First-principles data

When {Lu12}[Al8](Al12)O48:Ce phosphor is calculated with ΔSCF with PBEsol, the emission energy is 2.530 eV.

We ran ΔSCF with PBEsol on {Lu6Y6}[Al4Mg2Sc2](Al6Ga4Si2)O48:Ce phosphor and found that its emission energy is 2.488 eV.